compound, space group, theory, Pa magnetic moment [μ_B]
Na2SrPaF8, I-4m2, r²SCAN, 0.83